First-principles data

Nb3V2Cr [No. 65], +3.6% biaxial strain in the (001) plane
functional: LAK
density of states within about 0.2 eV of the Fermi level: 1.346 states/eV per atom